Computed values

wurtzite AlN in #186, Zn interstitial, charge state q = 0 by r2SCAN -> minimum zinc–nitrogen separation r_min 1.92 Å, spring constant for stretching between zinc and the closest nitrogen atom 11.1 eV/Å², distance from Zn to each of its 2nd to 3rd closest N neighbors 2.19 Å, k_stretch(Zn–N) for the 2nd–3rd closest N atoms to Zn 2.1 eV/Å², minimum zinc–aluminum separation r_min 2.22 Å, spring constant for stretching between zinc and the closest aluminum atom 12.0 eV/Å²